## Se in Cmcm, (110) surface, 8.7 Å film
DFT-PBEsol results
calculated band-gap energy: 0.00 eV
lab value: bulk Se (P3121): band gap 1.74 eV

## (100)-oriented Ti₃CN₂ surface in P4/nmm, d_slab = 4.5 Å
HSE12s results
calculated band-gap energy: 0.00 eV

## MnMg₂Br₆ in P-31m
DFT-HSE06 results
calculated band-gap energy: 4.82 eV

## (010)-oriented SnMg₃SrN₄ surface in Cm, d_slab = 5.2 Å
DFT-HSE06 results
calculated band-gap energy: 0.46 eV

## (100)-oriented In₅Co surface in I4/mcm, d_slab = 3.5 Å
PBEsol+DMFT results
calculated band-gap energy: 0.00 eV

## (010)-oriented GaIn₂P₂Sb surface in Imm2, d_slab = 6.3 Å
DFT-HSE06 results
calculated band-gap energy: 0.69 eV

## PtIr₂Co₃Ti₂ in C2/m
DFT-r2SCAN results
calculated band-gap energy: 0.00 eV

## (010)-oriented Al₂GaCa₂ surface in C2/m, d_slab = 4.5 Å
DFT-r2SCAN results
calculated band-gap energy: 0.00 eV

## (10-10)-oriented Sc₂TeSe surface in R-3m, d_slab = 11.4 Å
DFT-r2SCAN results
calculated band-gap energy: 0.00 eV

## WCr4 in I4/m, (110) surface, 4.6 Å film
DFT-r2SCAN results
calculated band-gap energy: 0.00 eV

## Hf3PtS8 in P2/m, sheet, 1 layer
HSE06+D3(BJ) results
calculated band-gap energy: 2.02 eV

## Cs2TaBr6 in P-3m1, (0001) surface, 18.8 Å film
DFT (LDA) results
calculated band-gap energy: 0.00 eV

## (11-20)-oriented TlLaSSe surface in R3m, d_slab = 8.6 Å
DFT-HSE06 results
calculated band-gap energy: 2.69 eV

## Bi2S2Se in Immm, (010) surface, 11.1 Å film
LAK results
calculated band-gap energy: 1.55 eV

## (010)-oriented RuKO₃ surface in P2₁/c, d_slab = 8.2 Å
DFT-HSE06 results
calculated band-gap energy: 2.30 eV

## NbTaCl₆Br₂ in C2
RS-DDH results
calculated band-gap energy: 2.77 eV

## Al₄RbK₃As₄O₂ in P1
mBJ results
calculated band-gap energy: 2.73 eV

## Bi₂In₃Ca in C2/c
DFT-HSE06 results
calculated band-gap energy: 0.00 eV

## (010)-oriented RhMgSi₂ surface in Cmcm, d_slab = 4.5 Å
DFT-HSE06 results
calculated band-gap energy: 0.00 eV

## (100)-oriented Pt₂MnTa surface in I4/mmm, d_slab = 5.8 Å
HSE03 results
calculated band-gap energy: 0.00 eV

## (11-20)-oriented CuAuV₄C₂ surface in P-6m2, d_slab = 4.3 Å
DFT-HSE06 results
calculated band-gap energy: 0.00 eV

## In₂CoNi₂ in P-3m1
DFT-PBEsol results
calculated band-gap energy: 0.00 eV

## (010)-oriented CuSr₂ surface in Pnma, d_slab = 6.4 Å
HISS results
calculated band-gap energy: 0.00 eV

## U₂O₄BrCl, atomically thin sheet
TASK results
remark: doubtful: the gap is so narrow that the bands may be crossed or inverted
calculated band-gap energy: 0.11 eV